First-principles data

Crystal & Space group & System & Method & Result \\
\hline
Ag2BeSiSe4 & I-4 & (001) face, top layer a half-occupied layer of AgBe, then 2 Se & r2SCAN meta-GGA & surface energy averaged over both terminations 0.49 J/m^2; filled surface-state position with respect to the VB maximum 0.44 eV; half the trace of the mean surface stress tensor (tensile positive) -0.2 N/m \\
Sc2(SeO3)2(SeO4) & P21/c & point defect H_i & DD-RSH-CAM & (+1/-1) level relative to the valence band maximum 4.89 eV; (+1/-1) level's depth below the conduction band minimum 2.85 eV \\
wurtzite GaAs & P63mc & interstitial H & HSE06 hybrid DFT & (+1/-1) level relative to the valence band maximum 0.75 eV; (+1/-1) level's depth below the conduction band minimum 0.59 eV \\
andalusite (Al2SiO5) & - & (101) face, top layer O, then O and AlSi & r2SCAN meta-GGA & outward relaxation of surface O atoms relative to the slab center 0.07 Å \\